[HSE06+D3(BJ)] near-interface nitrogen vacancy in the hBN/monolayer WSe2 heterostructure, 5.1 Å into the h-BN from interface 1, at a site bonded to 3 B (remark: one site in one model): net spin moment, q = 0 = 1 μ_B, nearest B–B spacing across the vacancy for q = 0 = 2.19 Å, largest Hirshfeld atomic magnetic moment, on B, in charge state 0 = 0.28 μ_B
[DFT-HSE06] carbon interstitial close to the amorphous HfO2/amorphous In3GaZn2O8 interface, 0.9 Å into the amorphous In3GaZn2O8 from interface 2, bonded to 3 O at charge +4, bonded to 1 In + 2 O at charge +2 (remark: one site in one model): net spin moment, q = +3 = 1 μ_B, shortest interatomic distance from the C atom to a bonded neighbour, O, charge state +3 = 1.325 Å, IAO atomic charge of C for the defect in charge state +3 = 0.41 e, largest Hirshfeld atomic magnetic moment, on C, in charge state +3 = 0.43 μ_B
[DFT-HSE06] interstitial H near the interface of orthorhombic Hf0.5Zr0.5O2(100) on amorphous Al2O3, 3.5 Å into the amorphous Al2O3 from interface 1, bonded to 1 O at charge +1, bonded to 2 Al at charge -1 (remark: one site in one model; its depth differs with its charge): net spin moment, q = +1 = 0.00 μ_B, shortest interatomic distance from the H atom to a bonded neighbour, O, charge state +1 = 0.970 Å, IAO atomic charge of H for the defect in charge state +1 = 0.38 e
[DFT-HSE06] Ga on Si's site near the interface of amorphous SiO2 on amorphous InGaZnO4, 0.1 Å into the amorphous SiO2 from interface 1, at a site bonded to 4 O (remark: one site in one model): net spin moment, q = -1 = 0.00 μ_B, shortest interatomic distance from the Ga atom to a bonded neighbour, O, charge state -1 = 1.781 Å, IAO atomic charge of Ga for the defect in charge state -1 = 1.11 e
[HSE06+D3(BJ)] O vacancy near the interface of amorphous Al2O3 on monolayer WSe2, 5.8 Å into the amorphous Al2O3 from interface 1, at a site bonded to 4 Al (remark: one site in one model): net spin moment, q = +1 = 1 μ_B, nearest Al–Al spacing across the vacancy for q = +1 = 2.96 Å, largest Hirshfeld atomic magnetic moment, on Al, in charge state +1 = 0.24 μ_B
[HSE06+D3(BJ)] O DB (two Hf backbonds) + H near the a-HfO2/ML-MoS2 interface, 1.2 Å into the amorphous HfO2 from interface 2 (remark: one site in one model): net spin moment, q = 0 = 0.00 μ_B
[DFT-HSE06] V_Si near the interface of Hf0.5Zr0.5O2-capped SiO2 on Si(001), 7.2 Å into the Si from interface 1, the upper (001) face of Si against SiO2, at a site bonded to 4 Si (remark: one site in one model): net spin moment, q = +1 = 1 μ_B, nearest Si–Si spacing across the vacancy for q = +1 = 3.54 Å, largest Hirshfeld atomic magnetic moment, on Si, in charge state +1 = 0.47 μ_B
[DFT-HSE06] a Ga dangling bond (backed by three N) with added Cl near the interface of SiO2 on the polar faces of Al0.25Ga0.75N, 0.6 Å into the Al0.25Ga0.75N from interface 1, the metal face, (0001), of Al0.25Ga0.75N against SiO2 (remark: one site in one model; the passivant also bonds to other atoms): net spin moment, q = -1 = 1 μ_B, shortest interatomic distance from the Cl atom to a bonded neighbour, Al, charge state -1 = 2.361 Å, IAO atomic charge of Cl for the defect in charge state -1 = -0.15 e, largest Hirshfeld atomic magnetic moment, on Ga, in charge state -1 = 0.47 μ_B
[rev-vdW-DF2 on r2SCAN+rVV10 geometries] one Br atom on free-standing graphene with a six-atom hole (one ring) whose 6 rim atoms each carry one H, at the transition state for passing through (remark: the spin state depends on the k-mesh): net spin moment = 0.74 μ_B
[DFT-HSE06] Ga dangling bond with two Sb and one O back-bond near the Al2O3/Ga-terminated GaSb(001) interface, 0.0 Å into the GaSb from interface 1, the upper cation-terminated (001) face of GaSb against Al2O3 (remark: one site in one model): net spin moment, q = +1 = 0.00 μ_B, shortest interatomic distance from the Ga atom to a bonded neighbour, O, charge state +1 = 1.783 Å, IAO atomic charge of Ga for the defect in charge state +1 = 0.49 e
[DFT-HSE06] substrate-free 1L 2H-WSe2 with one As adatom (remark: the same atoms are lower as another defect; such sites, shapes and spins missed their lab check): net spin polarization N_↑ − N_↓ in the +1 charge state = 2 μ_B, d_NN(As–Se), q = +1 = 2.38 Å, out-of-plane height of As above the monolayer's outer atomic plane in the +1 charge state = 2.29 Å, Bader charge on As (q = +1) = 0.39 e, net spin polarization N_↑ − N_↓ in the 0 charge state = 3 μ_B, d_NN(As–Se), q = 0 = 3.95 Å
[DFT-HSE06] F on As's site in free-standing monolayer arsenene (buckled honeycomb) (remark: the same atoms are lower as another defect; such sites, shapes and spins missed their lab check): net spin polarization N_↑ − N_↓ in the -1 charge state = 1 μ_B, d_NN(F–As), q = -1 = 1.78 Å, Bader charge on F (q = -1) = -0.73 e